Computed values

Within r²SCAN, GaAlSb2 (space group Pmm2) is found to have a lowest zone-centre optic mode frequency (negative when imaginary) of 47.35 cm^-1. Within r²SCAN, Ge9C (space group R3m) (-1.6% [0001] uniaxial strain) is found to have a density of electronic states g(E) within roughly 0.2 eV on either side of the Fermi level of 0.066 states/eV per atom, a ΔE vs. the undeformed cell of 2.982 meV atom⁻¹ and a uniaxial stress (tension positive) of -2.883 GPa.